Computed values

Q: What does LDA give for ZnAl2GeO6 (P-3m1) (remark: doubtful: it includes the strain energy of another functional's geometry)?
A: The formation energy per atom is -2.43 eV/atom.